Calculated properties

Q: What does r2SCAN+rVV10 give for AuInI4 in I-4?
A: The shear modulus is 6 GPa and the Young's modulus is 15 GPa.

Task: estimate the r2SCAN meta-GGA result for Sc3Ti5N8 in R-3m.
Answer: shear modulus 195 GPa and Young's modulus 469 GPa

Task: estimate the r2SCAN meta-GGA result for Mg4ZnSe5 in Cmc21.
Answer: shear modulus 19 GPa and Young's modulus 51 GPa

Q: What does r2SCAN meta-GGA give for Ta24W7Fe in Fmmm?
A: The shear modulus is 74 GPa and the Young's modulus is 200 GPa.

Q: What does r2SCAN meta-GGA give for Ta3Ru5B2 in P4/mbm?
A: The shear modulus is 173 GPa and the Young's modulus is 437 GPa.

Q: What does r2SCAN+rVV10 give for K2CuSb in Cmcm?
A: The shear modulus is 9 GPa and the Young's modulus is 25 GPa.

Q: What does r2SCAN+D4 give for Cu2ZrCl6 in P1?
A: The shear modulus is 11 GPa and the Young's modulus is 29 GPa.

Task: estimate the r2SCAN+rVV10 result for BaSiP2 in I-42d.
Answer: shear modulus 33 GPa and Young's modulus 83 GPa